Formula, Symmetry, System, Functional, Remark, Work function [eV]
Au2Ag3, R-3m, "(0001) surface, 11.8 Å film", PBEsol, -, 4.71
IrGeP, Pmn21, "(010) surface, 10.8 Å film", GAM, doubtful, 4.27